Calculated properties

Q: What does DFT-PBEsol give for a GaInPSb(100) slab (#25) (thickness t = 10.5 Å)?
A: The surface energy γ is 0.44 J m⁻².

Task: estimate the DFT (r2SCAN) result for Zr(Pt) in delafossite CoPtO2 (1 of 7 replaced).
Answer: unit cell dimension a 2.841 Å, unit-cell parameter c 17.96 Å, mean distance between the dopant and its 2 nearest neighbours 2.066 Å and ΔV/V (per-atom volumes) 2.325 %

Task: estimate the DFT-PBEsol result for Ce(Ba) in scheelite-type WBaO4 (1 of 4 replaced).
Answer: unit cell dimension a 5.534 Å, unit-cell parameter c 12.14 Å, mean distance between the dopant and its 8 nearest neighbours 2.512 Å and ΔV/V (per-atom volumes) -5.776 %

Q: What does HSE06+D3(BJ) give for neutral V(Nb) in WNbS3Te (#6) (supercell of 36 atoms)?
A: The electronic DOS in a window of about ±0.4 eV centered on the Fermi energy is 0.306 states/eV per atom.

Q: What does DFT (r2SCAN) give for Zr(Ca) (10-fold site) in Ca3SiO (#74) (1 of 18 replaced) (remark: doubtful: the moment doesn't fit the electron count, so bands are partly filled on this k-mesh)?
A: The total magnetic moment per cell is 1.109 Bohr magnetons and the largest atomic spin magnetic moment is 0.434 Bohr magnetons.

Q: What does optB88-vdW give for Cu4PtCo2 (#1)?
A: The magnetic moment is 0.47 Bohr magnetons per atom.

Task: estimate the DFT (LDA) result for a (001) film of AlY (thickness ≈ 11 Å, Si substituted for the outermost Al).
Answer: electronic DOS in a window of about ±0.2 eV centered on the Fermi energy 0.896 states/eV per atom

Task: estimate the DFT (r2SCAN) result for the (100) surface of Na3Tl2Br5 (C2/m) (18.9 Å film).
Answer: electron affinity χ 2.67 eV

Q: What does DFT (r2SCAN) give for Cu substituting for Ag in CaAg2In5 (Immm) (1 in 6)?
A: The ΔE_sub is 0.08 eV.

Task: estimate the HSE03 result for a sheet of Ti2Sn3S6Se4 (C2/m) (1 layer).
Answer: electron work function 6.15 eV

Q: What does DFT (r2SCAN) give for CaAuMgZnGa (C2)?
A: The K_0 is 60 GPa.

Q: What does DFT (r2SCAN) give for a (100) film of KLiS (about 13 Å thick)?
A: The E_vac − E_VBM is 4.21 eV.